Simulation summary

Zn2MnTe3 (space group No. 8) (uniaxial [100] strain of +0.8%) was studied in GGA-PBE, where its average volume per atom equals 30.1 Å³/atom. VTi2HfO8 (space group No. 115) was studied in HSE, where its magnetization M equals 0.08 μ_B/atom. Within GFN1-xTB (tight binding), ordered Sn0.125Si0.375Ge0.5 (space group No. 215) is found to have a lowest q = 0 optical phonon frequency ν_opt (minus sign if imaginary) of 52.36 cm^-1. An ultrathin sheet of BiAsS3 was studied in GGA-PBEsol, where its electron affinity equals 4.50 eV.